Calculated properties

Cu2O [Pn-3m], interstitial H
functional: r2SCAN meta-GGA
distance from the H atom to its nearest neighbour, Cu (charge +1): 1.78 Å
distance from the H atom to its nearest neighbour, Cu (charge 0): 1.79 Å
distance from the H atom to its nearest neighbour, Cu (charge -1): 1.56 Å